Formula  Space group  Theory  Electron effective mass m_n* (density of states) [m₀]  Effective conduction band density of states (300 K) [per cm³]  Energy separation to the next conduction band [eV]  m_h* [m₀]  Valence band DOS mass [m₀]  Effective density of states in the valence band at 300 K [per cm³]
FrV2SbO8  #147  DFT (r2SCAN)  6.1  3.8e+20  0.55  8.7  18  1.9e+21